1. rhombohedral As3B2Ga2Sb (R3m): r2SCAN (remark: doubtful: the gap is so narrow that the bands may be inverted) mean electron effective mass 0.12 electron masses